Within optPBE-vdW, a neutral O vacancy (site 1 of 2) in BaMoO3 (P63/mmc) (40-atom cell) is found to have a density of states within about 0.4 eV of the Fermi level of 0.450 states/eV per atom.
Within HSE06, P incorporated on the N sublattice (next to 1 Nb, 3 Ta and 2 V) in Ta$_2$NbVN$_4$ (Pmm2, #25) (1 of 16 replaced) is found to have a density of states within about 0.4 eV of the Fermi level of 0.048 states/eV per atom.